DFT results

* the gas-phase reaction InMe2(OiPr) + NH3 → InMe2(NH2) + iPrOH: transition-state theory on PBE0-D3(BJ) (remark: not checked against measurements; the saddle lies below the separated products; the reactants first form a complex; the barrier from the reactants' complex may be much higher) log10 of the rate per molecule in s⁻¹ under 100 Pa of the co-reactant (200 °C) 5.6, log10 of the rate per molecule in s⁻¹ under 100 Pa of the co-reactant (300 °C) 5.0, log10 of the rate per molecule in s⁻¹ under 100 Pa of the co-reactant (400 °C) 4.6
* Kr + Ta system (two neutral atoms in free space), lowest electronic state found, relative to the separate atoms: scalar-relativistic r²SCAN (remark: not checked against measurements) interaction energy (0.35 Å apart) 8960.1 eV, interaction energy (0.4 Å apart) 6122.2 eV, interaction energy (0.45 Å apart) 4318.9 eV, interaction energy (0.5 Å apart) 3099.0 eV, interaction energy (0.6 Å apart) 1622.9 eV, interaction energy (0.7 Å apart) 910.4 eV
* pristine CoSi2(111) terminated by a complete Si–Co–Si triple layer, surface Si atom (bonded to H, 3 Co and 2 Si; level with the adsorbate-free surface's top heavy atom) beside reacted H2 (split into 2 × H (on Co and Si)), coverage 0.91 per nm²: RPBE ΔSCF on r²SCAN+rVV10 geometries (remark: its lab check passed, but had no case like this; other products may be lower) core-level Si 2p3/2 binding energy (from the Fermi level, calibrated to one measured line) 99.01 eV, core-level Si 2p3/2 binding-energy shift (relative to the substrate's own line) -0.49 eV
* clean Si(001)-2x1 with its in-plane lattice constant changed by −3.0%, reaction SiH4(g) → SiH3* + H* (dissociative adsorption) at the two atoms of one dimer (bare Si and bare Si), 2.22 nm² cell: rev-vdW-DF2//r²SCAN+rVV10 (remark: r2SCAN+rVV10 missed its lab check on barriers) activation barrier (from the adsorbed state) 0.38 eV, transition-state energy (relative to the separated reactants) 0.01 eV, reverse barrier 1.99 eV
* alpha-Al2O3, Fe at an interstitial site, charge -1, spin 1/2, about C1 symmetry, nucleus: O with 3 Al at 1.73 to 1.87 Å, 2.77 Å from the atom with the most spin: r²SCAN on HSE06 geometries (remark: this charge is never the stable one; the sign means little, as η is near 1) quadrupole coupling eQVzz/h of ¹⁷O 1.70 MHz
* an N vacancy near the interface of Al2O3 on GaN(0001), 1.5 Å into the GaN from interface 1, the Ga face, (0001), of GaN against Al2O3, at a site bonded to 4 Ga: DFT-HSE06 (remark: one site in one model; one charge is only metastable; the defect moves or rebonds away from this site; includes a wider rearrangement of the stack; this method missed its lab check) transition level above valence band of amorphous Al2O3 (+1/-1) 3.73 eV, transition level below conduction band of amorphous Al2O3 (+1/-1) 1.70 eV
* COOH(ads) → CO2(ads) + H(ads) on hexagonal MoSi2(10-11) (Si termination): harmonic transition-state theory on RPBE//rev-vdW-DF2 log10 of the backward rate constant in s⁻¹ (300 °C, per site at unit coverages) 5.1
* Cl(ads) on Rh(111) predosed with Cl to 7.0 atoms per nm², 1.01 nm² cell: rev-vdW-DF2 (remark: this method missed its lab check on clean surfaces) adsorption energy (negative if bound) -2.58 eV, change in adsorption energy from the clean surface (positive if weaker) 1.02 eV
* near-interface C_Si defect in SiO2/4H-SiC(1-100), 2.0 Å into the 4H-SiC from interface 1, at a site bonded to 4 C: HISS (remark: one site in one model; one charge is only metastable; includes a wider rearrangement of the stack; the same calculation in HSE06 missed its lab check) transition level above valence band of 4H-SiC (+2/+1) -0.91 eV
* amorphous ternary oxide containing indium and gallium in a mole ratio of 1 to 1, O atom (neighbours Ga at 1.94 Å (which has 3 O), Ga at 2.08 Å (5 O), In at 2.24 Å (6 O), In at 2.26 Å (6 O); 2.79 Å from the defect) at an O vacancy holding two H (charge +1; as H2; the missing O was bonded to 1 In and 2 Ga; nearest metals Ga at 1.8 Å, In at 2.1 Å, Ga at 3.0 Å, Ga at 3.0 Å and Ga at 3.2 Å): LAK on r²SCAN geometries (remark: a learned potential made the glass; it may ionize in a larger cell; this form is never the stable one in HSE06) net s spin on the atom (in its PAW sphere) 0.005 electrons, net p spin on the atom (in its PAW sphere) 0.036 electrons
* Mo5Si3 [I4/mcm], native Si interstitial: r²SCAN + defect scattering theory (remark: not checked against measurements; less reliable, as a host atom has left its site) residual resistivity in the dilute limit (averaged over directions) 61.9 μΩ cm per at.%, residual resistivity in the dilute limit (along a) 53.9 μΩ cm per at.%, residual resistivity in the dilute limit (along c) 77.8 μΩ cm per at.%
* amorphous InGaZnO4 of low density (4.75 g/cm³), Zn atom (bonded to 4 O and 1 H; to 4 O without the defect; 2.05 Å from the defect) at interstitial H (charge -1; as H on metal; nearest metals Ga at 1.6 Å, Zn at 2.1 Å, Ga at 3.2 Å, Zn at 3.4 Å and In at 3.7 Å): DFT-r2SCAN (remark: such values missed their lab check; a learned potential made the glass; usually not the lowest form at this charge) quadrupole coupling C_Q of ⁶⁷Zn 35.5 MHz, field-gradient asymmetry η 0.20